Computed values

shorted metal-ferroelectric-metal structure of Pca2_1 Hf0.5Zr0.5O2(111) with Ru(0001) as top and bottom electrodes, cation-ordered monodomain film of 8 cation layers, hcp Ru electrodes strained to the film lattice, sharp interfaces, P relative to cubic fluorite by LDA on r²SCAN+rVV10 geometries (remark: the same calculation in r2SCAN+rVV10 missed its lab check; includes any change in the interface's bonding) => change in the electron barrier on polarization switching (pointing away from the electrode minus toward it) -0.20 eV
SiGe (space group F-43m) doped with 8.7×10²⁰ cm⁻³ In occupying 3.7% of the Si sublattice, ordered alloy, periodically repeated neutral dopants, lattice constants fixed at the undoped r2SCAN values, no SOC by HSE06 on r²SCAN geometries (remark: this method missed its lab check) => optical effective mass of the holes 0.333 m_e, unscreened plasma energy 1.90 eV
Si2=N• dangling bond near the Si3N4/Si(001) interface, 4.3 Å into the amorphous Si3N4 from interface 2, total charge 0, reaction: N• + H2 → N-H + H by r2SCAN meta-GGA (remark: one path at one site in one model; only H's modes are counted; not checked against measurements) => zero-point correction to the forward barrier (with hydrogen) -0.139 eV, zero-point correction to the forward barrier (with deuterium) -0.098 eV, zero-point correction to the reverse barrier (with hydrogen) -0.081 eV, zero-point correction to the reverse barrier (with deuterium) -0.057 eV, zero-point correction to the reaction energy (with hydrogen) -0.058 eV, zero-point correction to the reaction energy (with deuterium) -0.041 eV
bare Co(0001) versus amorphous SiO2 with 4.1 OH per nm², initial uptake of trimethylaluminium with no inhibitor, precursor at 10 Pa by transition-state theory on rev-vdW-DF2//r²SCAN+rVV10 (no better than guessing on published processes) (remark: this method missed its lab check on sticking probabilities; first steps on ideal surfaces, not a film's selectivity; one patch of a glass that a learned potential made; the slab has a lower form; this approach missed its lab check on selectivity; uptake on Co(0001) may be too high) => log10 of the uptake rate on Co(0001) over that on SiO2 (150 °C) 0.0